Simulation summary

- hexagonal Mn3Ge (#194): DFT (r2SCAN) gain of a non-collinear order over the lowest collinear one 113.2 meV per magnetic atom, gain of a non-collinear order with the crystal held 117.4 meV per magnetic atom, gain of a non-coplanar order over the lowest flat or collinear one 0.0 meV per magnetic atom, gain of the lowest order found, collinear or not, over the try's own 113.2 meV per magnetic atom, angle between the nearest spins that lie on no one line 120 °, net moment per magnetic atom with spins free to turn 0.00 μB